Task: estimate the r²SCAN+rVV10 result for C30H26F8N4O2 (P-1).
Answer: effective mass of electrons at an angle of 9° to [111] 4.6 m_0 and electron effective mass at 11° from the a axis 25 m_0

Task: estimate the r2SCAN meta-GGA result for Pd6Si2B (P-62m, No. 189).
Answer: enthalpy of formation -0.49 eV atom⁻¹

Task: estimate the r2SCAN meta-GGA result for La3InSn6 (Cmmm).
Answer: density of states at the Fermi level with spin-orbit coupling 0.48 per eV per atom

Q: What does r2SCAN meta-GGA give for Li3LaP2 (P-3m1, No. 164)?
A: The electron effective mass is 0.38 m_0.